Compound; Symmetry; Case; Theory; Remark; Result
NiSi2; Fm-3m, cubic; fluorite structure, (111)[11-2] shear, other stress components relaxed; DFT (r2SCAN); -; distance between the Si-Si neighbours that the load stretches most (at 28% shear strain) 3.256 Å
interstitial O near the interface of amorphous Al2O3 on amorphous SiO2; -; 2.7 Å into the amorphous Al2O3 from interface 1, bonded to 1 Al + 1 Si at charge 0, bonded to 3 Al at charge -2; hybrid DFT (HSE06); "one site in one model; includes a wider rearrangement of the stack; the defect moves or rebonds away from this site; not converged with the cell's size; its depth differs with its charge; this method missed its lab check"; effective correlation energy U (charge -1) -1.52 eV
C; Fd-3m; Hg on C's site, charge 0, spin 1, about C2v symmetry, nucleus: C with 4 C at 1.53 to 1.58 Å, 3.8 Å from the atom with the most spin, mean of 2 alike; hybrid DFT (HSE06); -; "principal ¹³C hyperfine value (smallest in size) 5.52 MHz; principal ¹³C hyperfine value (middle in size) 5.66 MHz; principal ¹³C hyperfine value (largest in size) 7.32 MHz; core-polarization part of the isotropic ¹³C hyperfine coupling -0.34 MHz"
alpha-Al2O3; -; pair made of a substitutional carbon impurity at the aluminum site and a substitutional magnesium impurity at the aluminum site (C_Al–Mg_Al), lowest-energy configuration for each charge state; hybrid DFT (HSE06); not checked against measurements; "lowest principal value of the elastic dipole (positive if it expands the crystal) (charge 0) 4.6 eV; middle principal value of the elastic dipole (positive if it expands the crystal) (charge 0) 6.4 eV; highest principal value of the elastic dipole (positive if it expands the crystal) (charge 0) 14.8 eV"
SiH3Cl adsorbate on Si-terminated NbSi2(10-12) bearing 5.2 I atoms nm⁻²; -; cell cross-section 1.53 nm^2; rev-vdW-DF2; "this method missed its lab check on clean surfaces; an adsorbed state may be short-lived; it binds differently on the clean surface"; change in adsorption energy from the clean surface (positive if weaker) 0.53 eV
a-InGaZnO (In:Ga:Zn = 4:1:1); -; "O atom (bonded to 3 In; to 4 In without the defect; 2.84 Å from the defect) at an O vacancy (charge +2; the missing O was bonded to 2 In and 1 Ga; nearest metals Ga at 2.2 Å, In at 2.3 Å, In at 2.4 Å, Zn at 3.0 Å and In at 3.0 Å)"; DFT (r2SCAN); "such values missed their lab check; a learned potential made the glass; includes a lasting rearrangement of the glass"; "quadrupole coupling C_Q of ¹⁷O 5.73 MHz; field-gradient asymmetry η 0.43"
wurtzite AlN; -; pair made of a substitutional zinc impurity at the aluminum site and a vacant aluminum site (Zn_Al–Va_Al), spin-polarized, total moment 3 μB at charge state +1 and 2 μB at charge state 0; HISS; "the same atoms are lower as another defect; the spin is unsure; may be a broken-symmetry spin state; such values missed their lab check"; "relaxation energy (charge +1, from the geometry of charge 0) 0.82 eV; Huang Rhys factor (charge +1, from the geometry of charge 0) 22; effective phonon energy (charge +1, along the +1/0 configuration coordinate) 30 meV; relaxation energy (charge 0, from the geometry of charge +1) 1.01 eV; Huang Rhys factor (charge 0, from the geometry of charge +1) 22; effective phonon energy (charge 0, along the +1/0 configuration coordinate) 40 meV"
V_O–F complex near the Si(001)/Si4O5N2 interface; -; z = 0.6 Å into Si, with z = 0 at interface 2; DFT (r2SCAN); "one site in one model; shallow levels aren't counted"; "stable charge with the Fermi level at the VBM of Si 1 e; stable charge with the Fermi level at the CBM of Si -1 e"
dissociation of adsorbed H2O into adsorbed OH and H on Rh(211) at an EtCp precoverage of 1.7 nm⁻²; -; cell cross-section 1.78 nm^2; optB88-vdW//rev-vdW-DF2; not checked against measurements; reaction energy (each species adsorbed separately) -0.44 eV
Ni3Si; Pm-3m, cubic; chlorine interstitial (Cl_i), alternative low-energy site, Cl coordinated by 6 Ni and 2 Si, 1.24 Å from the nearest ideal Ni position, with host Ni displaced off-lattice; DFT (r2SCAN); rough, from a coarse k-mesh; relaxation volume 25.1 Å³
zinc blende ZnSe; -; substitutional arsenic impurity at the zinc site (As_Zn), charge state +1, free-carrier scattering neglected, defect concentration 1 × 10²⁰ cm⁻³; r2SCAN + T-matrix and Boltzmann transport; "this method missed its lab check on dopants that give free carriers; the defect's scattering is probably a little low"; "reduction of the lattice thermal conductivity at 300 K 40 %; added thermal resistivity at 300 K 37 m K/kW"
Br/GaAs(110) with 1.5 Br atoms nm⁻² adsorbed on the originally clean surface; -; reaction HBr(g) → Br(surface) + 1/2 H2(g), 1.35 nm^2 surface supercell; RPBE//r2SCAN+rVV10; r2SCAN+rVV10 missed its lab check on metals; mean reaction energy (from zero up to this coverage) -0.53 eV
isolated slab with 6 metal-atom layers built from bulk P21/c ZrO2 in the (-111) orientation; -; with 2 H2O taken up on each face, doped with 1 Ti for Zr per 44 Å² cell, dopants in the middle layers; PBEsol on r2SCAN+rVV10 geometries; not checked against measurements; solution energy (taking up rutile TiO2 and giving off monoclinic ZrO2) 0.346 eV per Ti
N_O defect near the interface between amorphous Al2O3 and the amorphous InGaZnO4 beneath it; -; a-InGaZnO4 side, 0.6 Å from interface 2, local coordination 1 Al + 1 Ga + 1 In; TASK; "one site in one model; includes a wider rearrangement of the stack; not converged with the cell's size; an unsure charge correction; the same calculation in HSE06 missed its lab check"; "effective correlation energy U (charge +2) -1.81 eV; effective correlation energy U (charge +1) 1.65 eV"
ZnF2(110) surface; -; ligand transfer F* + Zn(CH3)2 → CH3* + ZnF(CH3), which hands CH3 to a top Zn atom (originally bonded to 5 F), 1.65 nm^2 surface supercell; RPBE//r2SCAN+rVV10; r2SCAN+rVV10 missed its lab check on barriers; "activation barrier (from the adsorbed state) 0.28 eV; transition-state energy (relative to the separated reactants) 0.40 eV; reverse barrier (from the adsorbed products) 0.09 eV; overall barrier (largest rise from any state to a later one, desorption included) 1.04 eV"
a-InGaZnO (In:Ga:Zn = 2:1:1); -; "Zn atom (bonded to 6 O; 3.24 Å from the defect) at an O vacancy holding one H (charge +1; as H on metal; the missing O was bonded to 1 In and 2 Ga; nearest metals Ga at 1.7 Å, Ga at 2.2 Å, In at 2.3 Å, In at 3.0 Å and Zn at 3.4 Å)"; HSE06 on r2SCAN geometries; "such values missed their lab check; a learned potential made the glass"; quadrupole coupling C_Q of ⁶⁷Zn 9.1 MHz